Calculated properties

formula & system & theory & remark & result \\
\hline
Cu(100) slab, initially bare, with Br surface coverage of 1.0 atoms per square nanometre & surface unit cell of 1.01 nm² & r2SCAN+rVV10 & - & mean Bader charge before modification of surface Cu bonded to 1 Br of the added atoms -0.02 e; mean Bader charge of surface Cu bonded to 1 added Br, after modification 0.10 e; mean interatomic distance, prior to modification, along the Cu–Cu back bonds that stay intact, for surface Cu binding 1 added Br 2.499 Å; mean bond distance from surface Cu carrying 1 added Br to its back-bonded Cu neighbors, intact bonds, after modification 2.525 Å \\
Al on Si's site in a stack of amorphous SiO2 between W(110) electrodes with 1.8 more O per nm² & 9.5 Å from the electrode's outer plane at interface 1, in the amorphous SiO2, at a site bonded to 4 O, 8.8×10¹³ per cm² & HSE & one site in one model & charge state q(E$_{F}$ = E$_{F}$,electrode) -1 e; Bader electrons gained by the electrode from the defect -0.42; minimum bond length at the Al atom (Al–O bond) 1.72 Å; Q$_{Bader}$(Al) 2.58 e \\